RhCl on MnP-type RhSi(011) (axes b < a < c), Si termination, precovered with 7.6 Cl per nm² (lateral cell area: 1.58 nm²) was studied in rev-vdW-DF2 (remark: the surface itself rearranges; the layer rearranges into a higher form than its reference, and a lower one may exist), where its closest Rh(ads)–Si(surf) contact equals 2.24 angstrom, its d_min(Rh_ads-Rh_surf) equals 2.62 angstrom, its closest Cl(ads)–Rh(surf) contact equals 2.67 angstrom and its adsorbate Rh–Cl bond length equals 2.27 angstrom.